Simulation summary

When YCo₂Si₂ [I4/mmm, tetragonal] (same cell size and shape as YAu₂Si₂) is calculated with optB88-vdW, the electronic density of states near the Fermi level (within about 0.2 eV) is 0.675 states/eV per atom, the spin polarization near the Fermi level is 15.02 % and the maximum spin magnetic moment on a single atom is 0.603 μ_B. We ran revTPSS on chalcopyrite CuBSe2 [I-42d] (-4.5% uniaxial strain along [001], other dimensions held) and found that its calculated minimum vertical band gap is 1.133 eV. We ran r2SCAN+D3(BJ) on MgScAlO4 [Imma] and found that its E_f is -3.40 eV atom⁻¹. When Cu2SiSe3 [Imm2] is calculated with SevenNet-l3i5 (machine-learned potential), the cell volume per atom is 21.3 Å3/atom. We ran r2SCAN+rVV10+SOC on Rb₂NaTlI₄ [P2/m, monoclinic] and found that its CBM effective mass is 0.59 m0. When NbWTiC₃ [Amm2, orthorhombic] is calculated with PBEsol, the aggregate compressional wave velocity V_P is 6.772 km/s, the shear sound speed (polycrystalline) is 3.295 km/s and the Debye temperature Θ_D from the average sound velocity is 499.8 K. We ran PBEsol on Cd5S4Se [Cm] and found that its shear sound speed (polycrystalline) is 1.844 km/s and its Debye temperature Θ_D from the average sound velocity is 210.7 K. When MgZn₅Te₆ [Pmm2, orthorhombic] is calculated with PBEsol, the cell volume per atom is 28.8 Å3/atom. We ran LDA (VWN) on Sc₃Ni₂Hg [P4/mmm, tetragonal] and found that its electronic density of states near the Fermi level (within about 0.2 eV) is 0.702 states/eV per atom. We ran PBEsol on Li₄CdN₂ [R3̄m, rhombohedral] and found that its E_f is -0.33 eV atom⁻¹. We ran r2SCAN+D3(BJ) on BaCdB₂O₅ [C2, monoclinic] and found that its lowest optical phonon frequency at Γ (imaginary shown as negative) is 46.06 cm⁻¹, its mean high-frequency relative permittivity is 3.037 and its directionally averaged long-wavelength refractive index is 1.743. We ran HSE06 on Ag₂CdSiSeTe₃ [Cm, monoclinic] and found that its unit-cell parameter a is 8.698 angstrom, its b-axis lattice constant is 8.819 angstrom, its lattice parameter c is 7.606 angstrom, its D_calc is 5.625 g/cm^3, its mean nearest-neighbor separation is 2.534 angstrom and its angle β between the conventional lattice vectors a and c is 124.1 deg.